DFT results

MoNCl3 (P42nm) | rev-vdW-DF2 | ρ$_{calc}$: 3.15 g/cm3 | formation energy with respect to competing phases: 99 meV/atom; vs measured: MoNCl3 (P-1): density = 2.93 g/cm³ (X-ray density)
LiTiRuSb (F-43m) | r2SCAN meta-GGA | ΔH$_f$: -0.6 eV per atom
monoclinic CuCo$_6$O$_7$ (C2/m) | r2SCAN+U | V/N: 10 Å3/atom
rhombohedral Cs$_2$Cd(CO$_3$)$_2$ (R-3m) | HSE06 hybrid DFT | magnetic moment per atom: 0.0 μB per atom
Si4P3H7 (R3) | DD-r2SCANH | excess of the smallest direct bandgap over the fundamental bandgap at the DD-r2SCANH level: 0.05 eV
orthorhombic LaCuTe (Pnma) | r2SCAN meta-GGA | V/N: 28 Å3/atom
BiI3-type SmI$_3$ | r2SCAN+rVV10 | ΔH$_f$: -1.6 eV per atom; vs measured: formation enthalpy = -153.4 kcal/mol (298 K)
yavapaiite-type BaSn(PO$_4$)$_2$ | GGA-PBE | ρ$_{calc}$: 4.18 g/cm3 | formation energy with respect to competing phases: -34 meV/atom | cohesive energy per atom: 5.43 eV per atom; vs measured: density = 4.369 g/cm³ (single crystal, 298 K, X-ray density, single-crystal X-ray diffraction)